the reaction Mo(N(CH3)2)4(g) + 2 chd(g) → Mo(s) + 2 cyclo[CH2CH2CH2CH2CHCH](g) + 4 CH3NCH2(g), chd: 1,3-cyclohexadiene by optB88-vdW//rev-vdW-DF2 (remark: this method missed its lab check, putting depositions too far uphill) -> electronic energy of reaction 0.78 eV, reaction Gibbs energy at 200 °C with all gaseous species at partial pressures of 1 bar -1.61 eV, reaction Gibbs energy at 300 °C with all gaseous species at partial pressures of 1 bar -2.06 eV, reaction Gibbs energy at 400 °C with all gaseous species at partial pressures of 1 bar -2.51 eV
electron-impact cracking of Fe(CO)(NO) gas to Fe(CO)⁺ + NO + 2e⁻ by r2SCAN-D4//ωB97X-D3(BJ) (remark: not checked against measurements) -> thermodynamic threshold energy at 0 K 9.85 eV
α-cristobalite SiO₂(101) surface with 4.9 single silanol groups per nm², N atom (in a molecule with no bond to the surface; bonded to 2 C; accepting an H bond from O) of intact adsorbed 1,2,4-triazole, at a coverage of 0.61/nm² by HSE06 ΔSCF on r2SCAN+rVV10 geometries (remark: its lab check passed, but had no case like this) -> BE(N 1s) relative to E_vac of the surface prior to adsorption (single-line experimental calibration) 405.49 eV
Ba,Ta-codoped polar orthorhombic Hf₀.₅Zr₀.₅O₂ (Pca2₁) with 6.25% Ba and 12.5% Ta on the cation sites, fully relaxed (zero stress), one Hf₁₃Zr₁₃Ta₄Ba₂O₆₄ SQS realization, single ferroelectric domain, Voigt axes 1 ∥ long lattice vector and 3 ∥ P counted from fluorite by DFT-r2SCAN (remark: not checked against measurements) -> elastic modulus C11 277 GPa, elastic modulus C22 338 GPa, elastic modulus C33 322 GPa, elastic modulus C23 108 GPa, elastic modulus C13 76 GPa, elastic modulus C12 106 GPa
YAG (Y3Al5O12) (space group Ia-3d), In on Al's site, on the 16a site with 6 O neighbours at a mean 1.92 Å by DFT-r2SCAN -> indium Bader net charge at a total defect charge of 0 2.00 e
MoO(H₂O)(NH)* → MoO(NH)* + H₂O* on the Mo/N-terminated β-Mo₂N(001) surface by harmonic transition-state theory on rev-vdW-DF2 (remark: this method missed its lab check on barriers) -> base-10 logarithm of the forward reaction rate constant in s⁻¹ at 200 °C 7.1, base-10 logarithm of the forward reaction rate constant in s⁻¹ at 300 °C 8.2, base-10 logarithm of the forward reaction rate constant in s⁻¹ at 400 °C 9.0, log10 of the reverse rate constant in s⁻¹ at 300 °C, per site at unit coverages 7.4
BP (space group F4̄3m, no. 216), extrinsic-type stacking fault on the (111) plane by LDA on r2SCAN geometries -> change in electron potential energy across the fault in the direction of the cation face -0.099 eV
clean GaN(101̄0) surface, C atom (in CH3; bonded to 3 H, and to Ga of the surface) of reacted SiMe3Cl (split into C2H6ClSi (on Ga and N) and CH3 (on Ga)), at a coverage of 1.01/nm² by PBEsol ΔSCF on r2SCAN+rVV10 geometries (remark: not checked against measurements; other products may be lower) -> C 1s photoelectron line shift in binding energy, with C coordinated to 3 H and one Si in TMCS vapor set to zero -1.62 eV